First-principles data

Formula & Method & Remark & Result \\
\hline
monoclinic HfTe$_{3}$(001)/cubic GaAs(110) interface & r2SCAN+rVV10 & this method failed a lab check: work of separation & interfacial work of separation 0.400 J m⁻² \\
Ir(001) bonded to CaWO$_{4}$(001) & r2SCAN+rVV10 with HSE06 band edges & - & Schottky barrier Φ$_{n}$ 1.83 eV \\